Computed values

clean β-Si3N4(0001) surface, C atom (bonded to 2 H, O and C; C-O 1.41 Å, C-C 1.51 Å; one of 2 alike) of intact adsorbed Si(OEt)4, coverage 0.67 × 10¹⁴ cm⁻² / r2SCAN on r2SCAN+rVV10 geometries (remark: the surface is metastable, as it has a lower form; partly dissociated, with a bond stretched by over 18%) / Bader effective charge of carbon in the ground state: 0.54 e / final-state partial charge on C from Bader analysis, including the charge of the core hole: -0.54 e / adsorbate Bader electron gain in the core-hole state (overstates charge transfer): 0.17 / max–min spread in initial-state C 1s chemical shifts among like atoms: 0.27 eV
bare 4H-SiC(11-20), C atom (bonded to 2 C and N, and to C of the surface) of intact adsorbed aniline, coverage 0.93 per nm² / r2SCAN on r2SCAN+rVV10 geometries / Bader effective charge of carbon in the ground state: 0.28 e / final-state partial charge on C from Bader analysis, including the charge of the core hole: -0.66 e / adsorbate Bader electron gain in the core-hole state (overstates charge transfer): 0.71
bare, distorted (100) surface of cubic TaN, C atom (bonded to 3 H and Pt, and to Ta of the surface) of intact adsorbed Pt(MeCp)Me3, coverage 0.65 × 10¹⁴ cm⁻² / r2SCAN on r2SCAN+rVV10 geometries (remark: the thin slab distorts; the surface is metastable, as it has a lower form; partly dissociated, with a bond stretched by over 18%) / Bader effective charge of carbon in the ground state: -0.23 e / final-state partial charge on C from Bader analysis, including the charge of the core hole: -1.10 e / adsorbate Bader electron gain in the core-hole state (overstates charge transfer): 0.44
hydroxylated α-Al2O3 (0001) facet with bridge-bonded OH at a surface concentration of 15.3/nm², C atom (in a molecule with no bond to the surface; bonded to H, 2 C and Ru; C-C 1.41 to 1.42 Å, C-Ru 2.21 Å; one of 6 alike) of intact adsorbed (benzene)(1,3-cyclohexadiene)ruthenium, coverage 0.73 × 10¹⁴ cm⁻² / r2SCAN on r2SCAN+rVV10 geometries / Bader effective charge of carbon in the ground state: -0.11 e / final-state partial charge on C from Bader analysis, including the charge of the core hole: -1.25 e / adsorbate Bader electron gain in the core-hole state (overstates charge transfer): 0.05 / max–min spread in initial-state C 1s chemical shifts among like atoms: 0.20 eV
hydroxylated wurtzite ZnO(0001) (5.6 bridging OH/nm²), C atom (bonded to H and 2 O, and to O of the surface) of intact adsorbed HCOOH, coverage 0.92 × 10¹⁴ cm⁻² / r2SCAN on r2SCAN+rVV10 geometries (remark: the slab has an unscreened polarization field; at best metastable, as a reacted form is lower; a bond of the surface opens) / Bader effective charge of carbon in the ground state: 1.59 e / final-state partial charge on C from Bader analysis, including the charge of the core hole: 0.46 e / adsorbate Bader electron gain in the core-hole state (overstates charge transfer): 0.63
α-cristobalite SiO2(101) slab carrying 4.9 OCH3 per nm² of surface, C atom (in CH3; bonded to 3 H, and to C of the surface) of reacted AlMe2Cl (split into CH3AlCl (on O) and C2H6 (with CH3 from the slab, with no bond to the surface)), coverage 0.61 × 10¹⁴ cm⁻² / r2SCAN on r2SCAN+rVV10 geometries (remark: other products may be lower) / Bader effective charge of carbon in the ground state: -0.01 e / final-state partial charge on C from Bader analysis, including the charge of the core hole: -1.09 e / adsorbate Bader electron gain in the core-hole state (overstates charge transfer): 0.60
clean, dimerized Si0.5Ge0.5(100) with p(2x2) dimer buckling, C atom (bonded to 3 H and Si; one of 3 alike) of intact adsorbed SiMe3Cl, coverage 0.82 × 10¹⁴ cm⁻² / r2SCAN on r2SCAN+rVV10 geometries (remark: one random arrangement of the alloy; at best metastable, as a reacted form is lower) / Bader effective charge of carbon in the ground state: -0.80 e / final-state partial charge on C from Bader analysis, including the charge of the core hole: -1.44 e / adsorbate Bader electron gain in the core-hole state (overstates charge transfer): 0.13 / max–min spread in initial-state C 1s chemical shifts among like atoms: 0.22 eV
clean surface of HfO2 in the amorphous phase, C atom (in C3H9Si; bonded to 3 H and Si; C-Si 1.85 Å; one of 2 alike) of reacted SiMe3Cl (split into C3H9Si (on O) and Cl (on Hf)), coverage 0.84 × 10¹⁴ cm⁻² / r2SCAN on r2SCAN+rVV10 geometries (remark: one small patch, and a learned potential made the glass; other products may be lower) / Bader effective charge of carbon in the ground state: -0.74 e / final-state partial charge on C from Bader analysis, including the charge of the core hole: -1.41 e / adsorbate Bader electron gain in the core-hole state (overstates charge transfer): 0.12 / max–min spread in initial-state C 1s chemical shifts among like atoms: 0.11 eV
bare Cu2O(111) surface, C atom (in C8H21N2Si; bonded to N and 3 C; one of 2 alike) of reacted SiH2(NHtBu)2 (split into C8H21N2Si (on Cu and O) and OH (with O from the slab, with no bond to the surface)), coverage 0.81 × 10¹⁴ cm⁻² / r2SCAN on r2SCAN+rVV10 geometries (remark: another termination may be more stable; the surface is metastable, as it has a lower form; includes a rearrangement of the slab; other products may be lower) / Bader effective charge of carbon in the ground state: 0.47 e / final-state partial charge on C from Bader analysis, including the charge of the core hole: -0.67 e / adsorbate Bader electron gain in the core-hole state (overstates charge transfer): 0.19 / max–min spread in initial-state C 1s chemical shifts among like atoms: 0.06 eV
a-InGaZnO4 functionalized with OH at 6.9 groups/nm², C atom (in C8H20N2OTa; bonded to 3 H and C; one of 5 alike) of the adsorbed product of the step O-Ta(NtBu)(NEt2)2* + H2O → O-Ta(NtBu)(NEt2)(OH)* + HNEt2 (earlier: Ta(NtBu)(NEt2)3 binds at O-H and loses NEt2 as HNEt2), coverage 0.86 × 10¹⁴ cm⁻² / r2SCAN on r2SCAN+rVV10 geometries (remark: one small patch, and a learned potential made the glass; the surface is metastable, as it has a lower form; the product may have lower forms) / Bader effective charge of carbon in the ground state: 0.09 e / final-state partial charge on C from Bader analysis, including the charge of the core hole: -1.06 e / adsorbate Bader electron gain in the core-hole state (overstates charge transfer): 0.13 / max–min spread in initial-state C 1s chemical shifts among like atoms: 0.07 eV
pristine Ru(0001), C atom (bonded to 3 H and C; one of 9 alike) of intact adsorbed Ta(NtBu)(NEt2)3, coverage 0.63 × 10¹⁴ cm⁻² / r2SCAN on r2SCAN+rVV10 geometries / Bader effective charge of carbon in the ground state: 0.01 e / max–min spread in initial-state C 1s chemical shifts among like atoms: 0.60 eV
hydroxylated m-ZrO2(001) at a bridging OH coverage of 7.5 nm⁻², C atom (in C5H7O2; bonded to O and 2 C; one of 2 alike) of reacted acetylacetone (enol) (split into C5H7O2 (on Zr) and H (on O)), coverage 0.93 × 10¹⁴ cm⁻² / r2SCAN on r2SCAN+rVV10 geometries (remark: other products may be lower) / Bader effective charge of carbon in the ground state: 0.78 e / final-state partial charge on C from Bader analysis, including the charge of the core hole: -0.33 e / adsorbate Bader electron gain in the core-hole state (overstates charge transfer): 0.15 / max–min spread in initial-state C 1s chemical shifts among like atoms: 0.10 eV